compound  symmetry  system  method  remark  highest Γ-point phonon frequency [cm^-1]
C$_{4}$H$_{4}$GaI$_{3}$N$_{2}$  P-1  pressure: 4 GPa  rVV10  without LO-TO splitting  3133
La$_{4}$Pb$_{2}$O  I4/mmm  -  MACE-MPA-0 (machine-learned potential)  without LO-TO splitting  268
CdHfN$_{2}$  I4$_{1}$/amd  -  PET-MAD-S 1.6 (machine-learned potential)  without LO-TO splitting  529
Ba$_{2}$NbSnO$_{6}$  P4/mmm  -  SevenNet-l3i5 (machine-learned potential)  without LO-TO splitting  541
AgHBr2  I4/mcm  -  PBEsol  without LO-TO splitting  913
WNi2  C2/m  -  PET-OMat-S (machine-learned potential)  without LO-TO splitting  242
cadmium metasilicate  P2$_{1}$/c  ε = +2% along [010], all other strain components zero  r2SCAN  without LO-TO splitting  1099
In5BP5Sb  Pmm2  -  MACE-MPA-0 (machine-learned potential)  without LO-TO splitting  405